Simulation summary

| compound | system | functional | remark | 0 K thermochemical limit for the reaction [eV] |
|---|---|---|---|---|
| gas-phase EI fragmentation pathway MgClBr + e⁻ → MgBr + Cl⁺ + 2e⁻ | - | CCSD(T)//ωB97X-D3(BJ) | not checked against measurements | 17.62 |
| the gas-phase dissociative electron attachment e⁻ + CuF(NH2) → Cu(NH2)⁻ + F | - | B2GP-PLYP-D3(BJ)//ωB97X-D3(BJ) | not checked against measurements; the double hybrid and the other functionals disagree | 2.75 |
| gas-phase dissociative electron attachment e⁻ + AlMe(tBu) → Al(tBu) + CH3⁻ | - | CCSD(T)//ωB97X-D3(BJ) | not checked against measurements | 1.81 |
| dissociative electron ionisation of isolated C2F5CH2OH (products: CF3CF2CH2, OH⁺, 2 e⁻) | parent molecule: 2,2,3,3,3-pentafluoro-1-propanol | PBE0-D3(BJ)//ωB97X-D3(BJ) | - | 16.82 |
| gas-phase dissociative electron attachment e⁻ + GaMe2(iBu) → GaMe2⁻ + iBu | - | r2SCAN-D4//ωB97X-D3(BJ) | not checked against measurements | 1.95 |
| gas-phase EI fragmentation Ga(CF3) + e⁻ → [CF3]⁺ + Ga + 2e⁻ | - | ωB97M-V//ωB97X-D3(BJ) | not checked against measurements | 11.75 |
| gas-phase dissociative electron attachment e⁻ + W(NtBu)2(NMe2)2 → W(NtBu)2(NMe2)⁻ + NMe2 | - | r2SCAN-D4//ωB97X-D3(BJ) | not checked against measurements | 2.45 |
| gas-phase dissociative electron attachment e⁻ + CoCl2(NHMe2) → CoCl2⁻ + HNMe2 | - | B2GP-PLYP-D3(BJ)//ωB97X-D3(BJ) | not checked against measurements; spin-contaminated | -1.34 |
| dissociative electron capture by gaseous SiHBr to give SiH⁻ and atomic bromine | - | ωB97M-V//ωB97X-D3(BJ) | not checked against measurements | 2.62 |
| gas-phase dissociative ionization e⁻ + Et2S2 → CH3CHSSCH2CH3⁺ + H + 2 e⁻ | parent molecule: diethyl disulfide | B2GP-PLYP-D3(BJ)//ωB97X-D3(BJ) | not checked against measurements | 10.30 |
| the gas-phase dissociative ionization e⁻ + ScCl3(NCMe) → ScCl2(NCMe) + Cl⁺ + 2 e⁻ | NCMe: acetonitrile | PBE0-D3(BJ)//ωB97X-D3(BJ) | not checked against measurements | 17.79 |
| gas-phase ion-pair formation e⁻ + SbMe2(NCO) → SbMe2⁺ + NCO⁻ + e⁻ | - | r2SCAN-D4//ωB97X-D3(BJ) | not checked against measurements | 7.66 |
| the gas-phase dissociative electron attachment e⁻ + CF3CHFCF3 → i-C3F7 + H⁻ | parent molecule: 1,1,1,2,3,3,3-heptafluoropropane | r2SCAN-D4//ωB97X-D3(BJ) | not checked against measurements | 3.40 |
| electron-induced dipolar dissociation of gaseous CH2FCH2 into F⁻ and C2H4⁺ | parent molecule: 2-fluoroethyl radical | r2SCAN-D4//ωB97X-D3(BJ) | not checked against measurements | 9.14 |
| the gas-phase dissociative electron attachment e⁻ + MoCl3(OEt) → MoCl3 + OEt⁻ | - | r2SCAN-D4//ωB97X-D3(BJ) | not checked against measurements | 1.85 |
| gas-phase dissociative ionization e⁻ + HfCp2F2 → HfCp2F⁺ + F + 2 e⁻ | - | r2SCAN-D4//ωB97X-D3(BJ) | not checked against measurements | 12.17 |